InGaZnO4 quenched into the amorphous state at 3 K ps⁻¹, O atom (bonded to 1 In, 1 Ga and 1 Zn; 2.47 Å from the defect) at an O vacancy holding one H (charge -1; as H on metal; the missing O was bonded to 1 In, 1 Ga and 2 Zn; nearest metals Ga at 1.7 Å, Zn at 1.9 Å, In at 2.4 Å, Zn at 2.5 Å and Ga at 3.5 Å) by DFT-r2SCAN (remark: not checked against measurements; a learned potential made the glass; it may ionize in a larger cell; metals trap two of the electrons, and in HSE06 such forms are almost never as stable as charge +1; without the cell's charged background, about 0.2 eV higher per unit of positive charge; with the core hole its sign may differ) -> initial-state O 1s binding-energy shift (relative to its element's mean in the defect-free film) 0.36 eV, initial-state O 1s binding-energy shift (relative to the same atom without the defect) 0.06 eV
amorphous In-Ga-Zn oxide (In:Ga:Zn = 2:1:1), O atom (bonded to 2 In, 1 Ga and 1 Zn; 2.41 Å from the defect) at an O vacancy (charge +2; the missing O was bonded to 1 In, 1 Ga and 1 Zn; nearest metals Ga at 2.1 Å, Zn at 2.1 Å, In at 2.3 Å, In at 3.7 Å and In at 3.8 Å) by LAK on r2SCAN geometries (remark: such values missed their lab check; a learned potential made the glass) -> quadrupole coupling C_Q of ¹⁷O -3.37 MHz
In-Zn-O in the amorphous phase (In:Zn at. ratio 1:1), O atom (bonded to 3 In; 1.60 Å from the defect) at an O vacancy holding two H (charge +2; as one H on metal and a hydroxyl; the missing O was bonded to 2 In and 1 Zn; nearest metals Zn at 1.9 Å, In at 2.0 Å, In at 2.3 Å, In at 3.2 Å and In at 3.4 Å) by DFT-r2SCAN (remark: not checked against measurements; a learned potential made the glass; without the cell's charged background, about 0.2 eV higher per unit of positive charge; with the core hole its sign may differ) -> initial-state O 1s binding-energy shift (relative to its element's mean in the defect-free film) 0.14 eV, initial-state O 1s binding-energy shift (relative to the same atom without the defect) 0.48 eV
clean Co(0001), Cl atom (bonded to 3 Co of the surface) of reacted SiHCl3 (split into Cl2Si (on Co), H (on Co) and Cl (on Co)), coverage = 1.19/nm2 by RPBE ΔSCF on r2SCAN+rVV10 geometries (remark: not checked against measurements; other products may be lower) -> core-level Cl 2p3/2 binding-energy shift (relative to Cl bonded to Si in gaseous SiHCl3, after adding the adsorbate-free surface's work function) -3.08 eV
gas-phase formation of SiHI2NHNH2 and H2 from SiH2I2 and N2H4 by protonolysis by transition-state theory with Eckart tunneling on r2SCAN-D4//ωB97X-D3(BJ) (remark: the same calculation in ωB97M-V missed its lab check on rates) -> log10 of the rate constant in cm³ molecule⁻¹ s⁻¹ (100 °C, high-pressure limit) -29.1, log10 of the rate constant in cm³ molecule⁻¹ s⁻¹ (200 °C, high-pressure limit) -26.2, log10 of the rate constant in cm³ molecule⁻¹ s⁻¹ (300 °C, high-pressure limit) -24.1, log10 of the rate constant in cm³ molecule⁻¹ s⁻¹ (400 °C, high-pressure limit) -22.6
a-Si3N4 surface bearing 4.3 NH2 groups and 4.3 NH groups per nm², reaction C6H4N3* + H2 → benzotriazole + H* at a full inhibitor layer of benzotriazole (bound by benzotriazole + NH2* → C6H4N3* + NH3; 3.4 per nm²), 1.16 nm² supercell, gas pressure 10 Pa by transition-state theory on r2SCAN+rVV10 (remark: this method missed its lab check on layers' densities and losses; its edge-sharing tetrahedra may be unusually reactive; one patch of a glass that a learned potential made; the slab has a lower form) -> Arrhenius activation energy of the reaction from the adsorbed state (250 °C) 2.35 eV, log10 of the prefactor of the reaction from the adsorbed state in s⁻¹ (250 °C) 10.1, log10 of the rate constant of the reaction from the adsorbed state in s⁻¹ (250 °C) -12.6, log10 of the reverse rate constant in s⁻¹ (250 °C) -6.2, Arrhenius activation energy of desorption of the gaseous product (250 °C) 0.89 eV, log10 of the prefactor of desorption of the gaseous product in s⁻¹ (250 °C) 17.7
amorphous In-Zn oxide (In:Zn = 2:1), O atom (bonded to 4 In; 3.82 Å from the defect) at an O vacancy (charge +2; the missing O was bonded to 3 In; nearest metals In at 2.2 Å, In at 2.4 Å, In at 2.6 Å, In at 3.2 Å and Zn at 3.3 Å) by DFT-r2SCAN (remark: such values missed their lab check; a learned potential made the glass) -> quadrupole coupling C_Q of ¹⁷O 1.88 MHz, field-gradient asymmetry η 0.36
HfO2 in the polar orthorhombic Pca2_1 structure with Al replacing 6.25% and Ce replacing 3.12% of the cations, charge-balanced by vacancies on 1.56% of the O sites, stress-free, Hf29Al2CeO63 SQS supercell, one configuration by r2SCAN+rVV10 -> density 10.036 g/cm³, effective polar phonon frequency 297 cm-1
clean Si0.5Ge0.5(100)-p(2×2) with buckled dimers, O atom (bonded to H and C, and to Si of the surface) of intact adsorbed MeOH, coverage = 0.82/nm2 by r2SCAN ΔSCF on r2SCAN+rVV10 geometries (remark: one random arrangement of the alloy; less sure, as electrons probably drifted into a level that the hole pulls down) -> core-level O 1s binding energy (from the vacuum level of the adsorbate-free surface, calibrated to one measured line) 539.72 eV
non-crystalline SiC hydrogenated to 42 at.% H (cell formula Si40C44H60), reaction Si-C + NH3 → Si-NH2 + H-C of one molecule with one Si-C bond, scissile bond 1.92 Å, one site picked for a low-lying TS, Si reaction center bound to 1 H and 3 C, departing C bound to 4 Si at 82°, 110° and 130° from the scissile bond by rev-vdW-DF2 on r2SCAN+rVV10 geometries (remark: the same calculation in r2SCAN+rVV10 missed its lab check on reaction energies; the glass is a bond-switching model; the molecule falls apart with no barrier) -> reaction energy (from the free gas and the empty glass, negative if favourable) -0.28 eV
5-layer stack of MoS2 in AbA BcB CaC AcA BaB stacking, stacking notation starts at the bottom, capitals mark anions by optB86b-vdW (remark: not checked against measurements) -> valence band maximum relative to the vacuum above -5.469 eV, conduction band minimum relative to the vacuum above -4.497 eV
epitaxial Os film lattice-matched in plane to bare Ti-terminated TiN(111), 2 ML by r2SCAN+rVV10 (remark: the slab's magnetism may be an artefact) -> work function 4.82 eV, shortest distance from the first layer to substrate Ti 2.76 Å, Bader charge per atom of the first layer -0.56 e, magnitude of the top layer's Hirshfeld spin moment per atom 0.00 μB, top layer's d-band centre relative to the Fermi level -1.46 eV